{"compound": "MoO3(100) [Pnma] grown on P(010) [Cmce]", "method": "r2SCAN+rVV10", "work of separation [J/m²]": 0.255, "shortest distance across [Å]": 2.96, "interface dipole [eV]": 1.74}
{"compound": "Mo2C(110) (ζ-Fe2N structure)/Tl(0001) interface", "method": "r2SCAN+rVV10", "work of separation [J/m²]": 2.07, "work of adhesion (at most twice the metal's surface energy) [J/m²]": 0.938, "contact angle [degrees]": 0, "spacing [Å]": 1.89}
{"compound": "Na(110) [Im-3m] grown on Rh2O3(001) [Pbcn]", "method": "r2SCAN+rVV10", "remark": "this method failed a lab check: work of separation", "work of separation [J/m²]": 2.26}
{"compound": "MgCl2(0001) [P-3m1] grown on KTbS2(10-14) [R-3m]", "method": "r2SCAN+rVV10", "work of separation [J/m²]": 0.195, "shortest distance across [Å]": 3.25, "interface dipole [eV]": -0.217}
{"compound": "CoSn(0001) [P6/mmm] grown on W(110) [Im-3m]", "method": "r2SCAN+rVV10", "work of separation [J/m²]": 5.12, "shortest distance across [Å]": 2.33, "contact potential [eV]": -0.258}
{"compound": "YGe(001) [Cmcm] grown on CaCd2Sb2(0001) [P-3m1]", "method": "r2SCAN+rVV10", "remark": "this method failed a lab check: work of separation", "work of separation [J/m²]": 1.27}
{"compound": "Al(110) [Fm-3m] grown on GdGaO3(001) [Pnma]", "method": "r2SCAN+rVV10", "remark": "this method failed a lab check: work of separation", "work of separation [J/m²]": 1.93}
{"compound": "SrTl(110) [Pm-3m] grown on Cu(110) [Fm-3m], fit 2", "method": "r2SCAN+rVV10", "work of separation [J/m²]": 1.97, "shortest distance across [Å]": 2.59, "contact potential [eV]": -1.33}
{"compound": "BeTe(111)B [F-43m] grown on Te2O5(100) [P21]", "method": "r2SCAN+rVV10", "work of separation [J/m²]": 1.78, "shortest distance across [Å]": 1.48, "interface dipole [eV]": -1.74}
{"compound": "RuAs2(001) [Pnnm] grown on LiO(0001) [P63/mmc]", "method": "r2SCAN+rVV10", "work of separation [J/m²]": 2.72, "shortest distance across [Å]": 1.74, "interface dipole [eV]": 1.68}
{"compound": "Pd2B(101) [Pnnm] grown on Ba5Ta4O15(0001) [P-3m1]", "method": "r2SCAN+rVV10", "remark": "this method failed a lab check: work of separation", "work of separation [J/m²]": 0.852}
{"compound": "Dy2O3(110) [Ia-3] grown on GaSb(110) [F-43m]", "method": "r2SCAN+rVV10", "work of separation [J/m²]": 0.579, "shortest distance across [Å]": 1.88, "interface dipole [eV]": -1.32}
{"compound": "In(110) [I4/mmm] grown on YRh2(100) [Fd-3m]", "method": "r2SCAN+rVV10", "work of separation [J/m²]": 2.99, "shortest distance across [Å]": 2.60, "contact potential [eV]": 0.381}
{"compound": "MoP(0001) [P-6m2] grown on Ti3Al(0001) [P63/mmc]", "method": "r2SCAN+rVV10", "work of separation [J/m²]": 5.12, "shortest distance across [Å]": 2.49, "contact potential [eV]": -0.191}
{"compound": "NaNO3(10-11) [R-3c] grown on ZrO2(210) [Pca21]", "method": "r2SCAN+rVV10", "work of separation [J/m²]": 0.975, "shortest distance across [Å]": 2.21, "interface dipole [eV]": -0.505}
{"compound": "P-6m2 NbN(10-10) on Cmcm BaPd(010)", "method": "r2SCAN+rVV10", "work of separation [J/m²]": 1.37, "shortest distance across [Å]": 2.78, "contact potential [eV]": 3.43}
{"compound": "Y3Ge5(011) [Fdd2] grown on Hf(10-11) [P63/mmc]", "method": "r2SCAN+rVV10", "work of separation [J/m²]": 3.06, "shortest distance across [Å]": 2.66, "contact potential [eV]": 0.420}
{"compound": "P6/mmm LaCu2(0001) on Fm-3m Au(111)", "method": "r2SCAN+rVV10", "work of separation [J/m²]": 2.52, "shortest distance across [Å]": 2.48, "contact potential [eV]": -0.808}
{"compound": "NaF(001) (rock salt structure)/Pd(001) interface", "method": "r2SCAN+rVV10", "remark": "this method failed a lab check: a work of adhesion's change between two substrates", "work of separation [J/m²]": 0.480, "work of adhesion (at most twice the metal's surface energy) [J/m²]": 0.480, "contact angle [degrees]": 140}
{"compound": "YSF(10-10) [P63/mmc] grown on Ge(100) [Fd-3m], fit 2", "method": "r2SCAN+rVV10", "work of separation [J/m²]": 0.687, "shortest distance across [Å]": 2.28, "interface dipole [eV]": 0.220}
{"compound": "ZrSiO4(110) [I41/amd] grown on ThOSe(001) [P4/nmm]", "method": "r2SCAN+rVV10", "work of separation [J/m²]": 0.238, "shortest distance across [Å]": 2.62, "interface dipole [eV]": -0.0438}
{"compound": "AlN(10-10) [P63mc] grown on CaTe(100) [Fm-3m]", "method": "r2SCAN+rVV10", "work of separation [J/m²]": 0.746, "shortest distance across [Å]": 2.47, "interface dipole [eV]": 0.468}
{"compound": "MgTe2(100) [Pa-3] grown on RbCl(100) [Fm-3m]", "method": "r2SCAN+rVV10", "work of separation [J/m²]": 0.215, "shortest distance across [Å]": 2.45, "interface dipole [eV]": 1.19}
{"compound": "B13C2(01-15) [R-3m] grown on CrO2(100) [P42/mnm]", "method": "r2SCAN+rVV10", "work of separation [J/m²]": 4.28, "shortest distance across [Å]": 1.43, "contact potential [eV]": -0.960}